Simulation summary

RbKAu$_{2}$C$_{4}$ (rubidium potassium gold carbide) (space group P$\bar{4}$m2) | optB88-vdW | enthalpy of mixing ΔH$_{mix}$ from the P42/mmc end members KAuC$_{2}$ and RbAuC$_{2}$ -1.325 meV/atom